Simulation summary

Task: estimate the r2SCAN meta-GGA result for the (010) surface plane of monoclinic gallium aluminum nitride (Ga₃AlN₄) (Cm, no. 8).
Answer: E_surf 2.09 J/m²

Q: What does r2SCAN meta-GGA give for the (101) surface plane of tetragonal SrZnIn₂Sn intermetallic (I4mm, no. 107)?
A: The E_surf is 0.61 J/m².

Task: estimate the r2SCAN meta-GGA result for monoclinic strontium indium germanide (Sr₂InGe) (P2₁/m, no. 11).
Answer: TDDFT reflectance at 58.4 nm 0.70 %, TDDFT reflectance at 30.4 nm 0.52 %, inverse absorption coefficient α⁻¹ at 58.4 nm from time-dependent density functional theory 27.4 nm and inverse absorption coefficient α⁻¹ at 30.4 nm from time-dependent density functional theory 28.6 nm

Q: What does r²SCAN+rVV10 give for the (0001) surface of Al6C3N2 (R-3m)?
A: The E_surf is 1.36 J/m².